reconstructed bare monoclinic HfO$_2$(001) with 0.9 nm⁻² of O sites then each taken by 2 Br, recoil ejection of HfBr from the surface, outward-normal kick to the whole HfBr group incl. shared ligands, 5 Hf-O and 2 Br-Hf bonds to the surface, Hf 1.92 Å below the highest atom, 1.06 nm² cell, 0 K, one trajectory, 20.49 eV recoil, departing fragment = kicked atoms plus ligands that stayed on them, minus any that broke away
functional: r2SCAN molecular dynamics
fragment magnetic moment from atomic-sphere integration, t = 115.91 fs: 0.00 μB
fragment magnetic moment from atomic-sphere integration, t = 140.32 fs: 0.00 μB
fragment magnetic moment from atomic-sphere integration, t = 167.04 fs: 0.00 μB
fragment magnetic moment from atomic-sphere integration, t = 197.45 fs: 0.00 μB
fragment magnetic moment from atomic-sphere integration, t = 236.13 fs: 0.00 μB
fragment magnetic moment from atomic-sphere integration, t = 278.13 fs: 0.00 μB

initially bare amorphous InGaZnO4, then modified (added HF: 7.7 per nm²), recoil ejection of InF from the surface, kick along the outward normal to the group InF as a whole, which has 3 In-O and 2 In-F bonds to the surface and whose In lies 1.80 Å below the highest atom, 1.16 nm² cell at 0 K, one trajectory after a recoil of 8.361 eV, the departing fragment being the kicked atoms with any ligands that hung on them, less any that have broken away
functional: r2SCAN molecular dynamics
remark: may be off, as the trajectory didn't conserve energy well; a learned potential made the glass
fragment magnetic moment from atomic-sphere integration, t = 14.8 fs: 0.00 μB
fragment magnetic moment from atomic-sphere integration, t = 32.8 fs: 0.00 μB
fragment magnetic moment from atomic-sphere integration, t = 53.8 fs: 0.00 μB
fragment magnetic moment from atomic-sphere integration, t = 83.8 fs: 0.00 μB
fragment magnetic moment from atomic-sphere integration, t = 122.8 fs: 0.00 μB
fragment magnetic moment from atomic-sphere integration, t = 181.3 fs: 0.00 μB